| Formula | Space group | System | Functional | Remark | Isotropic ¹⁷O hyperfine coupling a [MHz] | Axial ¹⁷O hyperfine coupling b (A∥ = a + 2b) [MHz] | Quadrupole coupling eQVzz/h of ¹⁷O [MHz] | Field-gradient asymmetry η | Net spin on the atom (in its Voronoi cell) [electrons] | Net s spin on the atom (in its PAW sphere) [electrons] |
|---|---|---|---|---|---|---|---|---|---|---|
| monoclinic zirconia | P2_1/c | germanium–germanium complex (Ge_Zr–Ge_Zr), charge -1, spin 1/2, about C1 symmetry, nucleus: O with 3 Zr at 2.13 to 2.18 Å, 2.54 Å from the atom with the most spin | DFT-HSE06 | this charge is never the stable one | -72.7 | -12.8 | -0.58 | 0.08 | 0.093 | 0.009 |